Calculated properties

ReZnO3 (space group R32) was studied in r2SCAN, where its shear elastic modulus equals 53 GPa and its tensile modulus equals 147 GPa.